Simulation summary

| Compound | System | Functional | Remark | Result |
|---|---|---|---|---|
| cyclo[C(CH2)CHCHCHCH]* + O* → cyclo[C(CH)CHCHCHCH]* + OH* on Ir(100) | - | optB88-vdW//rev-vdW-DF2 | not checked against measurements | ΔE_rxn (species adsorbed separately) 0.19 eV |
| dissociation step *Hf(NH)I3 → *HfI3 + *NH on the (100) facet of HfN terminated by both Hf and N | - | rev-vdW-DF2 | this method puts whole depositions too far uphill | ΔE_rxn (species adsorbed separately) 2.25 eV |
| the reaction CH3N(CH2)CH2* → CH3N(CH)CH2* + H* on Pt(111) | - | rev-vdW-DF2 | not checked against measurements | ΔE_rxn (species adsorbed separately) -0.06 eV |
| the reaction SiClI3* → SiI3* + Cl* on Si-terminated hexagonal MoSi2(10-11) | - | rev-vdW-DF2 | not checked against measurements; the surface itself rearranges; an adsorbate has partly split | ΔE_rxn (species adsorbed separately) -1.47 eV |
| amorphous SiOCN with 11 at.% H (Si40O40N18C10H14 model) | reaction Si-O + H2S → Si-SH + H-O of one molecule with one Si-O bond, mean over 3 typical bonds | r²SCAN on r²SCAN+rVV10 geometries | the same calculation in r2SCAN+rVV10 missed its lab check on reaction energies; the glass is a bond-switching model; at some sites the attacked bond doesn't fully break | ΔrE relative to the infinitely separated molecule and glass, negative if exoergic 2.43 eV |
| a-As2Se3 | reaction Se-Se + H2O → Se-OH + H-Se of one molecule with one Se-Se bond, at one 2.31 Å bond picked as typical, with the attacked Se bonded to 1 Se and 1 As, and the leaving Se to 1 Se and 1 As at an angle of 103° to the bond | rev-vdW-DF2 on r²SCAN+rVV10 geometries | the same calculation in r2SCAN+rVV10 missed its lab check on reaction energies; a learned potential made the glass | ΔrE relative to the infinitely separated molecule and glass, negative if exoergic 1.00 eV |
| otherwise H-capped (2×2) AlN(0001) bearing adatoms of nitrogen | reaction C2H5* + H* → C2H6(g) (recombinative desorption) at an adatom and the nearest rest atom (N-C2H5 and Al-H), 1.00 nm² cell | HSE06-D3(BJ)//r²SCAN+rVV10 | not checked against measurements | reaction energy to the separated products 2.01 eV; energy of reaction to the adsorbed products (desorption not included) 1.51 eV; energy needed to release the adsorbed product into the gas phase 0.50 eV |
| otherwise clean GaP(110) | reaction PH2* + H* → PH* + H2(g) (elimination from an adsorbed fragment; the group's H leaves with the other site's H, and its P atom bonds to that site) at two bonded surface atoms (Ga-PH2 and P-H), 1.25 nm² cell | r²SCAN+rVV10 | not checked against measurements; the surface rearranged as it relaxed | reaction energy to the separated products 1.18 eV; energy change to the adsorbed products, before desorption 1.14 eV; energy change on desorption of the product molecule (adsorbed → gas) 0.04 eV |
| fluorinated (-111) facet of m-ZrO2 carrying 18.0 F per square nanometre | ligand transfer F* + AlCl(CH3)2 → CH3* + AlFCl(CH3), which hands CH3 to a top Zr atom (originally bonded to 5 F and 3 O; already with 2 CH3 in place of as many F), 1.33 nm² cell | ωB97M-V//r²SCAN+rVV10 | not checked against measurements; a surface atom is also pulled from its site; the starting surface has a lower form; the surface is metastable, as it has a lower form | ΔE (separated reactants → separated products) 1.37 eV; final-state energy before desorption, relative to the separated reactants -0.96 eV; energy of the desorbed gaseous product relative to its adsorbed state 2.33 eV |
| the reaction CH3CCHCCH3* → CH3CCHCCH2* + H* on Al/Cu-terminated θ-CuAl2(101) | - | rev-vdW-DF2 | not checked against measurements; the surface itself rearranges | ΔE_rxn (species adsorbed separately) 0.06 eV |
| splitting of chemisorbed SiH2Br into adsorbed SiH2 and a bromine adatom on Si-terminated Mo5Si3(110) | - | r²SCAN+rVV10//rev-vdW-DF2 | not checked against measurements | ΔE_rxn (species adsorbed separately) -0.24 eV |
| *SiH2N(CH3)2 → *SiHN(CH3)2 + *H on the Co/Si-terminated CoSi2(110) facet | - | r²SCAN+rVV10//rev-vdW-DF2 | not checked against measurements | ΔE_rxn (species adsorbed separately) -0.06 eV |